Simulation summary

HSE06 ΔSCF on r2SCAN+rVV10 geometries run on clean a-InGaZnO₄ slab, surface Zn atom (bonded to 3 O; 1.9 Å below the surface's top heavy atom; one of 2 alike) (remark: its lab check passed, but had no case like this; one small patch, and a learned potential made the glass; its calibration, in a metal, may not carry over) finished: Zn 2p3/2 BE (vs. E_vac, one-point calibration to experiment) = 1028.32 eV
PBEsol ΔSCF on r2SCAN+rVV10 geometries run on hydroxylated wurtzite ZnO(0001) (5.6 bridging OH/nm²), surface Zn atom (bonded to 4 O; 1.3 Å below the adsorbate-free surface's top heavy atom) beside the adsorbed product of the step OH* + CF3COOH → O2CCF3* + H2O, areal coverage of 0.92 per square nanometer (remark: its lab check passed, but had no case like this; the slab has an unscreened polarization field; the slab's own field lowers the top's lines by roughly 0.2 eV against the substrate's; its calibration, in a metal, may not carry over; the product may have lower forms) finished: binding energy Eb of the zinc 2p3/2 level with respect to the vacuum level of the surface without adsorbates (calibrated to one measured line) = 1024.65 eV